| compound | symmetry | method | volume [A^3/atom] |
|---|---|---|---|
| Cu₂CdSnTe₃S | Cm | DFT (PBEsol) | 27.0 |